RPBE gives Rb4CuBiBr3 (P-6m2) an E_f of -1.1 eV per atom.
PET-OMat-S+D3(BJ) (machine-learned potential) predicts that CuAl5S8 (copper aluminum sulfide) (F-43m) has an E_f of -1.1 eV per atom.
MACE-MPA-0 (machine-learned potential) predicts that In2AlBZrO6 (R3m) has an E_f of -2.3 eV per atom.
PET-OMat-S (machine-learned potential) predicts that HfMoCSi (R3m) has an E_f of -0.4 eV per atom.
optB88-vdW gives SnSSe (P6_3mc) an E_f of -0.1 eV per atom.
r2SCAN+rVV10 gives In3Ag5O4 (indium silver oxide) (C2/m) (remark: doubtful: it includes the strain energy of another functional's geometry) an E_f of -0.3 eV per atom.
rVV10 gives PdWS2Se2 (Cm) an E_f of -0.3 eV per atom.
SevenNet-l3i5 (machine-learned potential) predicts that VMn3N (vanadium manganese nitride) (Pm-3m) has an E_f of -0.2 eV per atom.
BLYP predicts that Ti2NbN3 (titanium niobium nitride) (P-3m1) has an E_f of -1.4 eV per atom.
DFT (r2SCAN) gives Pd2AuNiGe2 (palladium gold nickel germanide) (P-6m2) (remark: doubtful: it includes the strain energy of another functional's geometry) an E_f of -0.1 eV per atom.
r2SCAN+D3(BJ) gives CaMgS2 (calcium magnesium sulfide) (R-3m) (remark: doubtful: it includes the strain energy of another functional's geometry) an E_f of -2.1 eV per atom.
MACE-MPA-0 (machine-learned potential) predicts that Zr2TiN (zirconium titanium nitride) (P6_3/mmc) has an E_f of -0.8 eV per atom.
DFT (r2SCAN) gives LiCu3In2 intermetallic (P-3m1) (remark: doubtful: it includes the strain energy of another functional's geometry) an E_f of 0.1 eV per atom.
PET-OMat-S (machine-learned potential) gives Fe3Pt2Pd3 intermetallic (P-4m2) an E_f of -0.1 eV per atom.
RPBE gives In2CS (R-3m) (remark: doubtful: it includes the strain energy of another functional's geometry) an E_f of 0.5 eV per atom.
PET-MAD-S 1.6 (machine-learned potential) gives In3PAsSb (P3m1) an E_f of -0.3 eV per atom.
DFT (LDA) gives BiAl3O6 (bismuth aluminum oxide) (Cm) (remark: doubtful: it includes the strain energy of another functional's geometry) an E_f of -2.6 eV per atom.
DFT-PBEsol gives YGa2Al3N6 (yttrium gallium aluminum nitride) (P3m1) an E_f of -1.1 eV per atom.
DFT-PBEsol gives Ir2NbMoO8 (Pm) (remark: doubtful: it includes the strain energy of another functional's geometry) an E_f of -1.6 eV per atom.
DFT-PBE gives HfZr2TiO8 (hafnium zirconium titanium oxide) (Pmm2) (remark: doubtful: it includes the strain energy of another functional's geometry) an E_f of -3.3 eV per atom.
DFT-PBE predicts that MgCo6Ge6 (P6/mmm) has an E_f of -0.2 eV per atom.
DFT-PBE predicts that MoCo2As12 (C2/c) has an E_f of -0.1 eV per atom.
PET-OMat-S (machine-learned potential) predicts that ordered Sn0.125Si0.875C (R3m) has an E_f of -0.1 eV per atom.
r2SCAN+rVV10 predicts that InGa2AlAs4 (indium gallium aluminum arsenide) (Cm) (remark: doubtful: it includes the strain energy of another functional's geometry) has an E_f of -0.4 eV per atom.
DFT-PBE predicts that ZrCu (P-6m2) has an E_f of 0.1 eV per atom.
DFT (LDA) predicts that WSnS4 (tungsten tin sulfide) (P-6m2) has an E_f of -0.5 eV per atom.
PET-MAD-S 1.6 (machine-learned potential) gives La3Sc3In2C2 (lanthanum scandium indium carbide) (P-4m2) an E_f of -0.5 eV per atom.
SevenNet-0+D3(BJ) (machine-learned potential) predicts that rutile HfO2 has an E_f of -3.6 eV per atom. As measured, HfO2 (monoclinic, P21/c) has a formation enthalpy of -1144.7 kJ/mol (298 K).
DFT (r2SCAN) gives ReMoS3Se (P3m1) (remark: doubtful: it includes the strain energy of another functional's geometry) an E_f of -0.6 eV per atom.
DFT-PBEsol gives HfGeSi2O8 (Imm2) an E_f of -2.5 eV per atom.
DFT-PBEsol predicts that Ir3PtNiSi5 (iridium platinum nickel silicide) (P4mm) (remark: doubtful: it includes the strain energy of another functional's geometry) has an E_f of -0.4 eV per atom.
RPBE predicts that PtHg3Se3Te (P4/mmm) has an E_f of 0.0 eV per atom.